First-principles data

Al₃BP₃As in No. 25, (001) in-plane biaxial strain of +0.75% by r2SCAN => unit-cell parameter a 3.738 angstrom, lattice parameter b 7.578 angstrom, lattice parameter c 5.310 angstrom, density 2.866 g/cm^3, average nearest-neighbor distance 2.217 angstrom, d_min(As–first shell) 2.400 angstrom
YZr₃ in No. 187 by r2SCAN => unit-cell parameter a 3.332 angstrom, lattice parameter c 10.56 angstrom, density 5.930 g/cm^3, average nearest-neighbor distance 3.199 angstrom